First-principles data

Hf3ZrV4C6N2 (Pm) by hybrid DFT (HSE06) -> density of states within about 0.4 eV of the Fermi level 0.227 states/eV per atom, energy of mixing from Hf2V2C3N and Zr2V2C3N in the R-3m structure -0.032 meV/atom
tetragonal Pt2PdAl (P4/mbm, no. 127), Hg_Al, 1-in-8 replacement by DFT (LDA) (remark: doubtful: it includes the strain energy of another functional's geometry) -> substitution energy 2.99 eV
GaN, film, in (110) orientation,, approximately 8 Å thick, with Sc on the outermost Ga sites by HSEsol -> computed smallest direct gap 1.526 eV
CsKRb2Ca4As4 (I4mm) by PBEsol+D3(BJ) -> volume 32.1 Å³/atom